DFT results

vertical zirconium nitride bromide/bismuth telluride heterostructure of monolayers by r2SCAN+rVV10 with HSE06 band edges → conduction band lineup (ZrNBr measured from Bi2Te3) 0.691 eV
vertical MgPSe3/bismuth tellurobromide heterostructure of monolayers by r2SCAN+rVV10 with HSE06 band edges → conduction band lineup (MgPSe3 measured from BiTeBr) 2.137 eV
vertical Bi2Te2S/platinum dioxide heterostructure of monolayers by r2SCAN+rVV10 with HSE06 band edges → conduction band lineup (Bi2Te2S measured from PtO2) -0.548 eV